Formula, System, Method, Remark, "Ba Bader charge, transition-state configuration of migration [e]", Saddle-point net spin moment for migration [μ_B], Shortest interatomic distance to Ba at the migration transition state [Å], Transition-state strain energy of the glass matrix for migration [eV]
an extra Ba atom in amorphous Si2N2O, "charge 0, mean over cells", r2SCAN meta-GGA, a learned potential made the glass, 1.45, 0.0, 2.32, 8.02